DFT results

Within r2SCAN, monoclinic RhMg2GeSi (C2/m, no. 12) is found to have a bulk modulus of 96 GPa.
monoclinic CuMgY (C2/m, no. 12) was studied in r2SCAN, where its bulk modulus equals 59 GPa.